Ba2AsF in Pmmn / the RPA on formation and cohesion (on PBEsol's orbitals) / RPA atomization energy per atom: 4.01 eV per atom
NaMgN (sodium magnesium nitride) in P4/nmm / r2SCANh / formation energy per atom: -0.44 eV per atom
NaCu3S2 (sodium copper sulfide) in C2/m / r²SCAN / optical dielectric constant calculated with r2SCAN: 8.05
cryolite (Na3AlF6) / r²SCAN / formation energy per atom: -3.37 eV per atom; vs measured: formation enthalpy = -3317 kJ/mol, or -3.438 eV/atom (monoclinic, 298.15 K)
Co2(AsO4)Cl in I41/amd / r2SCAN+U / formation energy per atom: -1.29 eV per atom
CuNiF4 in I41md / r2SCAN+U / magnetic moment per atom: 0.00 μB per atom
VOF2 in Cc / r2SCAN+U+rVV10 / theoretical density: 3.66 g/cm^3 / formation energy with respect to competing phases: 18 meV/atom; vs measured: VOF2 (phase not stated): density = 3.396 g/cm³ (293 K, pycnometry)
RhPdAg2Cd4 intermetallic in P4mm / r2SCAN+rVV10 / shear modulus μ: 24 GPa / tensile modulus: 68 GPa